Computed values

| compound | symmetry | functional | result |
|---|---|---|---|
| TlInF6 | R-3 | PET-MAD-S 1.6 (machine-learned potential) | G_Hill 17.67 GPa; Young's modulus (Voigt–Reuss–Hill average) 43.68 GPa; C11 42.86 GPa; C12 6.28 GPa; C13 27.70 GPa; C33 68.08 GPa |
| Ti2CdI4 | C2/m | SOGGA | G_Hill 10.68 GPa; Young's modulus (Voigt–Reuss–Hill average) 26.12 GPa; Poisson's ratio (Voigt–Reuss–Hill average) 0.223; aggregate compressional wave velocity VP 2.348 km/s; polycrystalline shear wave velocity 1.401 km/s; Debye temperature from elastic constants 146.6 K |
| Y3ScGeBiSe2 | Pm | PET-OMat-S (machine-learned potential) | G_Hill 34.93 GPa; Young's modulus (Voigt–Reuss–Hill average) 88.42 GPa; Poisson's ratio (Voigt–Reuss–Hill average) 0.266; aggregate compressional wave velocity VP 4.244 km/s; polycrystalline shear wave velocity 2.397 km/s; Debye temperature from elastic constants 269.2 K |
| SnMnTl2Te4 | I-42m | MACE-MPA-0 (machine-learned potential) | G_Hill 8.85 GPa; Young's modulus (Voigt–Reuss–Hill average) 23.21 GPa; Poisson's ratio (Voigt–Reuss–Hill average) 0.312; aggregate compressional wave velocity VP 2.212 km/s; polycrystalline shear wave velocity 1.157 km/s; Debye temperature from elastic constants 118.6 K |
| Mg2Sn2PAs3 | Pm | MACE-MPA-0 (machine-learned potential) | G_Hill 14.32 GPa; Young's modulus (Voigt–Reuss–Hill average) 39.23 GPa; Γ-point frequency of the computational cell's topmost phonon branch 400.6 1/cm; relative energy vs. C2 ordering 22.87 meV atom⁻¹; Poisson's ratio (Voigt–Reuss–Hill average) 0.369; aggregate compressional wave velocity VP 4.125 km/s |
| Al3PAs2 | I-4m2 | GFN1-xTB (tight binding) | G_Hill 31.35 GPa; Young's modulus (Voigt–Reuss–Hill average) 81.54 GPa; C11 118.0 GPa; C12 31.70 GPa; C13 54.45 GPa; C33 95.37 GPa |
| Pd6Ta7 | R-3m | EAM (force field) | G_Hill 41.39 GPa; Young's modulus (Voigt–Reuss–Hill average) 115.9 GPa; C11 274.5 GPa; C12 166.6 GPa; C13 151.2 GPa; C33 256.6 GPa |
| SnNb2 | P63/mmc | MACE-MPA-0 (machine-learned potential) | G_Hill 50.88 GPa; Young's modulus (Voigt–Reuss–Hill average) 138.7 GPa; C11 262.3 GPa; C12 158.5 GPa; C13 70.36 GPa; C33 391.9 GPa |
| Bi2NiCoIn2 | R3m | MACE-MPA-0 (machine-learned potential) | G_Hill 28.82 GPa; Young's modulus (Voigt–Reuss–Hill average) 75.31 GPa; C11 101.1 GPa; C12 43.47 GPa; C13 50.12 GPa; C33 94.25 GPa |
| Ba3Zn2Ge2 | Immm | PET-MAD-S 1.6 (machine-learned potential) | G_Hill 19.51 GPa; Young's modulus (Voigt–Reuss–Hill average) 49.17 GPa; Poisson's ratio (Voigt–Reuss–Hill average) 0.260; aggregate compressional wave velocity VP 3.374 km/s; polycrystalline shear wave velocity 1.921 km/s; Debye temperature from elastic constants 202.7 K |
| Al4GaLa2Si | Amm2 | DFT (PBEsol) | G_Hill 48.67 GPa; Young's modulus (Voigt–Reuss–Hill average) 119.5 GPa; Poisson's ratio (Voigt–Reuss–Hill average) 0.228; aggregate compressional wave velocity VP 5.352 km/s; polycrystalline shear wave velocity 3.178 km/s; Debye temperature from elastic constants 380.8 K |
| CeSc2In3 | P4/mmm | PET-OMat-S (machine-learned potential) | G_Hill 31.24 GPa; Young's modulus (Voigt–Reuss–Hill average) 79.64 GPa; C11 76.46 GPa; C12 39.35 GPa; C13 55.10 GPa; C33 88.33 GPa |